Computed values

| Formula | Space group | Method | Result |
|---|---|---|---|
| ordered ZrGa0.5Al1.5 | No. 166 | r2SCAN meta-GGA | formation energy per atom -0.61 eV/atom |
| Ba3Ag2In4 | No. 12 | r2SCAN meta-GGA | formation energy per atom -0.49 eV/atom |
| Ag6GaSn | P4/mmm | r2SCAN meta-GGA | ρλ along the worst axis 9.82 ×10⁻¹⁶ Ω m² |
| Li4Y3USe8 | No. 166 | r2SCAN meta-GGA | hole eff. mass (ab plane) 16 mₑ; effective hole mass along the crystallographic c axis 44 mₑ |
| Na6MoAs4 | No. 186 | r2SCAN+rVV10 shifted to the HSE06 gap | long-wavelength limit of the optical refractive index n∞ 2.95; ε_inf 8.72; real refractive index (589 nm) 2.54; optical anisotropy Δn in the long-wavelength limit 0.090; birefringence at a wavelength of 589 nm 0.314; direct absorption onset at α = 1 μm⁻¹ 1.37 eV |
| ordered Ba0.75Sr0.2Ca0.05 | No. 123 | r2SCAN meta-GGA | number of electrons in occupied 5p states per Ba atom 6.0; normalized first moment of the occupied Ba 5p projected density of states about EF -14.64 eV |
| Ba2In3Ge | No. 25 | r2SCAN meta-GGA | real dielectric function ε1(633 nm) 0.69; ε2 at 633 nm 18 |
| In2TeSe | I41/amd | HSE06 hybrid DFT | calculated fundamental gap including spin–orbit effects 0.00 eV |